First-principles data

Formula  Symmetry  Case  Functional  Remark  Result
FeCoAs$_4$  No. 10  -  DFT-r2SCAN  -  near-E$_F$ spin polarization 11.14 %; largest on-site spin moment 0.645 μB
PdNi$_2$Si$_2$  No. 127  -  DFT-HSE06  -  density of states within about 0.4 eV of the Fermi energy 0.115 states/eV per atom
La8Ga2Si  P-1  neutral La vacancy (next to 1 Ga, 3 La and 2 Si), 33-atom cell  DFT (LDA)  -  density of states within about 0.4 eV of the Fermi energy 1.074 states/eV per atom
(11$\bar{2}$0)-oriented FrPbCO$_3$F surface  No. 187  10.8 Å thick  N12-SX  doubtful: the cells may differ in a second way, such as a distortion that only some of them made, so their differences needn't come from the stated change  calculated minimum direct energy gap 4.883 eV
Cu$_2$NiSiO$_5$  No. 12  neutral interstitial Ni, supercell size: 36 atoms  r2SCAN+rVV10  doubtful: the run may have ended in a false, metastable or unconverged electronic or spin state  total magnetic moment per cell 14 μB
RuCo$_2$Ni$_2$Si$_{10}$  No. 139  -  DFT-r2SCAN  -  density of states within about 0.4 eV of the Fermi energy 0.282 states/eV per atom
(10$\bar{1}$0)-oriented YNi$_2$In surface  No. 194  3.8 Å thick  DFT-r2SCAN  -  work function Φ 3.15 eV
KAl$_2$NbO$_6$  No. 15  neutral vacant Nb site, supercell size: 40 atoms  DFT-r2SCAN  -  total magnetic moment per cell 5 μB; largest on-site spin moment 0.950 μB
MgLa$_2$YO  No. 123  neutral La-on-Mg antisite defect, supercell size: 40 atoms  DFT-r2SCAN  -  density of states within about 0.4 eV of the Fermi energy 0.817 states/eV per atom
LaAg$_5$  No. 216  -  DFT-HSE06  -  density of states within about 0.4 eV of the Fermi energy 0.428 states/eV per atom
(110)-oriented ordered BaSe$_{0.5}$Te$_{0.5}$ surface  No. 123  6.8 Å thick  optB86b-vdW  -  calculated band-gap energy 2.01 eV
A15 V$_3$Pd  -  In at the vanadium position, substituted fraction x = 1/24  r2SCAN+rVV10  -  substitutional energy 0.28 eV
OsRuP$_4$  No. 10  -  SevenNet-0 (machine-learned potential)  without LO-TO splitting  highest optical phonon frequency at Γ 405 cm^-1
HfV8Mo3  P3m1  neutral V vacancy (site 1 of 4), 36-atom cell  rMS-RPBEl  -  density of states within about 0.4 eV of the Fermi energy 0.929 states/eV per atom
HfZrC  P3m1  N substituting for C, 1 in 9  DFT-r2SCAN  -  a-axis length 3.298 Å; unit-cell edge length c 5.358 Å; average distance from the dopant site to its 6 nearest neighbors 2.272 Å; change in average atomic volume -0.745 %
Ag4CdHgBr8  Amm2  -  GFN1-xTB (tight binding)  -  m$_e$* 0.73 m_e